Calculated properties

1. thermal ALD of Mo on Mo(321) from Mo(CO)6, then NH3, doses: 10 Pa for 2 s then 100 Pa for 10 s, with 5 s purges: a mean-field microkinetic model on rev-vdW-DF2 (worse than guessing on published processes) (remark: this model missed its lab check; every site acts as a step edge in the model; the model has no sink for the precursor's carbon, so any that stays limits growth; saturation is unsure, as dense layers rebuild the surface; unlimited, CVD-like growth from an endless supply of gas, with solid C favoured; the precursor alone deposits more if its residues can form a compound) net Mo GPC at 200 °C 59 atoms/nm²